DFT results

formula; case; functional; ground-state q_Bader(Si) [e]; change in Si Bader charge relative to the perfect crystal [e]
4H-SiC; B-for-C substitution adjacent to a B-for-C substitution, 4H polytype, charge 0, on the C site with 4 Si at 1.89 Å, atom: Si with 2 C at 1.84 to 1.85 Å and 2 B at 1.97 to 1.98 Å, 2.0 Å from the defect; r2SCAN meta-GGA; 2.27; -0.46